[r²SCAN] hexagonal Hf₂N₂S in P6₃/mmc: rms displacement along one axis at 298 K (Hf) = 0.056 Å, rms displacement along one axis at 298 K (N) = 0.065 Å, rms displacement along one axis at 298 K (S) = 0.068 Å
[r²SCAN] rhombohedral Ca₃SeF₃ in R3̄: strongest infrared line = 223 cm-1, strongest infrared line's intensity = 902 km/mol, total infrared intensity = 2387 km/mol, highest polar longitudinal frequency = 407 cm-1
[r²SCAN+U] orthorhombic VP₂O₇ in Fdd2, at 300 kelvin: lattice thermal conductivity within one 100 nm grain (a) = 2.3 W/(m K), lattice thermal conductivity within one 100 nm grain (b) = 2.6 W/(m K), lattice thermal conductivity within one 100 nm grain (c) = 2.3 W/(m K)
[r²SCAN] Sr(SCN)2 in C2/c: rms displacement along one axis (Sr, 0 K) = 4.7 pm, rms displacement along one axis (Sr, 300 K) = 12.3 pm
[r²SCAN] orthorhombic BaGeN₂ in Cmce, at 300 kelvin: median speed (heat carriers along the worst direction) = 1.8 km/s, median lifetime (heat carriers along the worst direction) = 8.8 ps
[r²SCAN] trigonal PtNa₂C₂ in P3̄m1, at 600 kelvin: lattice thermal conductivity (a) = 1.0 W/(m K), lattice thermal conductivity (b) = 1.0 W/(m K), lattice thermal conductivity (c) = 10 W/(m K)
[PBEsol+SOC] La3Ta2N6 in I4/mmm: phonon energy below which half of the resistivity at 77 K lies = 12 meV
[r²SCAN] orthorhombic PtCuO₂ in Pmna: highest phonon frequency = 660 cm-1, mean phonon frequency = 348 cm-1, Debye temperature of the mean phonon frequency = 668 K, widest phonon gap = 21 cm-1, zero point energy = 64.8 meV/atom, isochoric specific heat at 298 K = 0.263 J/(g K)